NbTa₂Si₂ [P4/mbm] | LDA (VWN) (remark: doubtful: it includes the strain energy of another functional's geometry) | energy of mixing from Nb3Si2 and Ta3Si2 in the P4/mbm structure 16.55 meV/atom